With HSE06, we obtain for the complex formed by a nitrogen-on-boron antisite and carbon incorporated on the boron sublattice in h-boron nitride (in the -1 charge state, C1 point group, lattice fixed at experiment) (remark: the structure may be metastable in r2SCAN) a d_min(C–N) at the defect of 1.276 Å and a mean N–N distance (defect N to 2 neighbours) of 1.443 Å.